Computed values

formula; symmetry; method; result
Rh₇La₂; R3̄m; r²SCAN; "per-atom electron population of the occupied La(5d) states 2.1; centroid of the occupied La 5d PDOS (EF = 0) -2.52 eV; per-atom electron population of the occupied La(4f) states 0.2; centroid of the occupied La 4f PDOS (EF = 0) -1.69 eV; per-atom electron population of the occupied Rh(4d) states 8.2; centroid of the occupied Rh 4d PDOS (EF = 0) -2.44 eV"
MgAu8In2; Immm; r²SCAN; "per-atom electron population of the occupied Au(5d) states 9.7; centroid of the occupied Au 5d PDOS (EF = 0) -4.71 eV; per-atom electron population of the occupied In(5s) states 1.4; centroid of the occupied In 5s PDOS (EF = 0) -5.77 eV; per-atom electron population of the occupied In(5p) states 2.3; centroid of the occupied In 5p PDOS (EF = 0) -3.90 eV"
Mg₂Sb; C2/m; r²SCAN; "per-atom electron population of the occupied Sb(5s) states 1.8; centroid of the occupied Sb 5s PDOS (EF = 0) -10.29 eV; per-atom electron population of the occupied Sb(5p) states 4.7; centroid of the occupied Sb 5p PDOS (EF = 0) -3.64 eV"
Sn₂Rh₄SrBa; P6̄m2; r²SCAN; "per-atom electron population of the occupied Sn(5p) states 2.9; centroid of the occupied Sn 5p PDOS (EF = 0) -2.92 eV"
PuInMnCl₆; P3̄1c; r2SCAN+U; "per-atom electron population of the occupied Mn(3d) states 5.2; DOS-weighted average of E − E_VBM over occupied Mn 3d states -3.37 eV; per-atom electron population of the occupied In(5s) states 2.0; DOS-weighted average of E − E_VBM over occupied In 5s states -1.91 eV; per-atom electron population of the occupied In(5p) states 0.6; per-atom electron population of the occupied Pu(6d) states 1.7"
Bi₄Au₃Pd₂; C2/m; r²SCAN; "per-atom electron population of the occupied Pd(4d) states 9.4; centroid of the occupied Pd 4d PDOS (EF = 0) -3.12 eV; per-atom electron population of the occupied Au(5d) states 9.7; centroid of the occupied Au 5d PDOS (EF = 0) -4.34 eV; per-atom electron population of the occupied Bi(6s) states 1.9; centroid of the occupied Bi 6s PDOS (EF = 0) -10.95 eV"
FeSrCsF₆; Imma; r2SCAN+U; "per-atom electron population of the occupied Cs(5p) states 6.0; DOS-weighted average of E − E_VBM over occupied Cs 5p states -4.91 eV; per-atom electron population of the occupied Fe(3d) states 5.5; DOS-weighted average of E − E_VBM over occupied Fe 3d states -5.25 eV; per-atom electron population of the occupied F(2p) states 5.7; DOS-weighted average of E − E_VBM over occupied F 2p states -2.06 eV"
C₅H₉N₂NaO₆; P1̄; r2SCAN+rVV10; "per-atom electron population of the occupied H(1s) states 0.5; DOS-weighted average of E − E_VBM over occupied H 1s states -6.37 eV"
La3PuO6Cl3; P21; r2SCAN+U; "per-atom electron population of the occupied Pu(5f) states 4.6; DOS-weighted average of E − E_VBM over occupied Pu 5f states -1.98 eV; per-atom electron population of the occupied O(2p) states 4.6; DOS-weighted average of E − E_VBM over occupied O 2p states -2.45 eV; per-atom electron population of the occupied Cl(3p) states 5.4; DOS-weighted average of E − E_VBM over occupied Cl 3p states -2.15 eV"
C₁₈H₁₂N₂O₆; P1̄; r2SCAN+rVV10; "per-atom electron population of the occupied C(2p) states 2.7; DOS-weighted average of E − E_VBM over occupied C 2p states -4.98 eV; per-atom electron population of the occupied H(1s) states 0.7; DOS-weighted average of E − E_VBM over occupied H 1s states -6.04 eV; per-atom electron population of the occupied O(2p) states 4.3; DOS-weighted average of E − E_VBM over occupied O 2p states -4.11 eV"
CoMnP₂; Pmc2₁; r²SCAN; "per-atom electron population of the occupied Mn(3d) states 6.0; centroid of the occupied Mn 3d PDOS (EF = 0) -2.74 eV; per-atom electron population of the occupied Co(3d) states 8.0; centroid of the occupied Co 3d PDOS (EF = 0) -2.61 eV; per-atom electron population of the occupied P(3p) states 3.6; centroid of the occupied P 3p PDOS (EF = 0) -5.22 eV"
AlCu₂Pd₄La; R3̄m; r²SCAN; "per-atom electron population of the occupied Cu(3d) states 9.8; centroid of the occupied Cu 3d PDOS (EF = 0) -2.57 eV; per-atom electron population of the occupied Al(3p) states 2.2; centroid of the occupied Al 3p PDOS (EF = 0) -4.13 eV"
C₉H₅N₃S; P1̄; r2SCAN+rVV10; "per-atom electron population of the occupied C(2p) states 2.7; DOS-weighted average of E − E_VBM over occupied C 2p states -4.94 eV; per-atom electron population of the occupied H(1s) states 0.7; DOS-weighted average of E − E_VBM over occupied H 1s states -5.93 eV; per-atom electron population of the occupied N(2p) states 3.3; DOS-weighted average of E − E_VBM over occupied N 2p states -3.61 eV"
K2Cu2PdCl6; C2/m; r2SCAN+rVV10; "per-atom electron population of the occupied Cl(3p) states 5.6; DOS-weighted average of E − E_VBM over occupied Cl 3p states -3.69 eV"
Ba2YMg2Bi4; C2/m; r2SCAN+rVV10; "per-atom electron population of the occupied Ba(5p) states 6.0; centroid of the occupied Ba 5p PDOS (EF = 0) -13.93 eV; per-atom electron population of the occupied Y(4d) states 1.9; per-atom electron population of the occupied Bi(6s) states 1.8; centroid of the occupied Bi 6s PDOS (EF = 0) -10.49 eV; per-atom electron population of the occupied Bi(6p) states 4.5"
Mn₃GeN; Pm3̄m; r²SCAN; "per-atom electron population of the occupied Mn(3d) states 5.5; centroid of the occupied Mn 3d PDOS (EF = 0) -3.22 eV; per-atom electron population of the occupied Ge(4s) states 1.6; centroid of the occupied Ge 4s PDOS (EF = 0) -9.25 eV; per-atom electron population of the occupied Ge(4p) states 3.5; centroid of the occupied Ge 4p PDOS (EF = 0) -3.59 eV"
Sc3Rh2Au; P4/mmm; r²SCAN; "per-atom electron population of the occupied Sc(3d) states 1.8; centroid of the occupied Sc 3d PDOS (EF = 0) -2.55 eV; per-atom electron population of the occupied Rh(4d) states 8.4; centroid of the occupied Rh 4d PDOS (EF = 0) -2.88 eV; per-atom electron population of the occupied Au(5d) states 9.6; centroid of the occupied Au 5d PDOS (EF = 0) -5.34 eV"
InMg₃Sc₄; R3̄m; r²SCAN; "per-atom electron population of the occupied Sc(3d) states 2.0; centroid of the occupied Sc 3d PDOS (EF = 0) -1.05 eV; per-atom electron population of the occupied In(5s) states 1.3; centroid of the occupied In 5s PDOS (EF = 0) -5.88 eV; per-atom electron population of the occupied In(5p) states 3.2; centroid of the occupied In 5p PDOS (EF = 0) -2.11 eV"
Mg2Cu3Al2; R-3m; r²SCAN; "per-atom electron population of the occupied Cu(3d) states 9.8; centroid of the occupied Cu 3d PDOS (EF = 0) -3.88 eV; per-atom electron population of the occupied Al(3p) states 2.9; centroid of the occupied Al 3p PDOS (EF = 0) -3.71 eV"
Sc3NbPd12; P4/mmm; r²SCAN; "per-atom electron population of the occupied Sc(3d) states 1.7; centroid of the occupied Sc 3d PDOS (EF = 0) -2.62 eV; per-atom electron population of the occupied Nb(4d) states 4.0; centroid of the occupied Nb 4d PDOS (EF = 0) -3.30 eV; per-atom electron population of the occupied Pd(4d) states 9.3; centroid of the occupied Pd 4d PDOS (EF = 0) -2.97 eV"
AuPtFe₂; P4/mmm; r²SCAN; "per-atom electron population of the occupied Fe(3d) states 6.6; centroid of the occupied Fe 3d PDOS (EF = 0) -3.12 eV; per-atom electron population of the occupied Pt(5d) states 9.0; centroid of the occupied Pt 5d PDOS (EF = 0) -3.85 eV; per-atom electron population of the occupied Au(5d) states 9.7; centroid of the occupied Au 5d PDOS (EF = 0) -5.23 eV"
LiMnIn4S8; Cm; r²SCAN; "per-atom electron population of the occupied Mn(3d) states 5.2; centroid of the occupied Mn 3d PDOS (EF = 0) -3.44 eV; per-atom electron population of the occupied In(5s) states 0.9; centroid of the occupied In 5s PDOS (EF = 0) -6.64 eV; per-atom electron population of the occupied In(5p) states 1.5; per-atom electron population of the occupied S(3p) states 4.7"
InNi₉Zr₂; P4/mmm; r²SCAN; "per-atom electron population of the occupied In(5p) states 2.5; centroid of the occupied In 5p PDOS (EF = 0) -3.98 eV"
LiLa4RhO8; Cmmm; r²SCAN; "per-atom electron population of the occupied O(2p) states 4.8; DOS-weighted average of E − E_VBM over occupied O 2p states -2.44 eV"
Ga₄Au₃RhSr₂; P4̄m2; r²SCAN; "per-atom electron population of the occupied Ga(4p) states 2.4; centroid of the occupied Ga 4p PDOS (EF = 0) -3.03 eV"
BaSnSiSe4; P21/m; r2SCAN+rVV10; "per-atom electron population of the occupied Se(4p) states 4.8; DOS-weighted average of E − E_VBM over occupied Se 4p states -2.17 eV"
In₃FeSc₃Ge₂; P6̄2m; r²SCAN; "per-atom electron population of the occupied Sc(3d) states 1.9; centroid of the occupied Sc 3d PDOS (EF = 0) -1.95 eV; per-atom electron population of the occupied Fe(3d) states 6.9; centroid of the occupied Fe 3d PDOS (EF = 0) -1.96 eV; per-atom electron population of the occupied In(5s) states 1.1; centroid of the occupied In 5s PDOS (EF = 0) -6.40 eV"
SnZnRu; I4/mmm; r²SCAN; "per-atom electron population of the occupied Sn(5p) states 2.6; centroid of the occupied Sn 5p PDOS (EF = 0) -3.58 eV"
W₂V₃Fe₃Li₄O₁₆; P1; r2SCAN+U; "per-atom electron population of the occupied Fe(3d) states 6.0; DOS-weighted average of E − E_VBM over occupied Fe 3d states -4.56 eV; per-atom electron population of the occupied V(3d) states 3.1; DOS-weighted average of E − E_VBM over occupied V 3d states -2.65 eV; per-atom electron population of the occupied W(5d) states 3.0; DOS-weighted average of E − E_VBM over occupied W 5d states -6.38 eV"
NaLa₂C₃O₉F; P6̄m2; r²SCAN; "per-atom electron population of the occupied O(2p) states 4.7; DOS-weighted average of E − E_VBM over occupied O 2p states -3.61 eV; per-atom electron population of the occupied F(2p) states 5.5; DOS-weighted average of E − E_VBM over occupied F 2p states -3.74 eV"
Pt₂SrBa; Amm2; r²SCAN; "per-atom electron population of the occupied Ba(5p) states 6.0; centroid of the occupied Ba 5p PDOS (EF = 0) -13.09 eV; per-atom electron population of the occupied Pt(5d) states 9.5; centroid of the occupied Pt 5d PDOS (EF = 0) -2.18 eV"
Cs8I4Br3; C2/m; r2SCAN+rVV10; "per-atom electron population of the occupied Cs(5p) states 6.0; DOS-weighted average of E − E_VBM over occupied Cs 5p states -10.56 eV; per-atom electron population of the occupied I(5p) states 5.8; DOS-weighted average of E − E_VBM over occupied I 5p states -4.11 eV; per-atom electron population of the occupied Br(4p) states 5.8; DOS-weighted average of E − E_VBM over occupied Br 4p states -4.38 eV"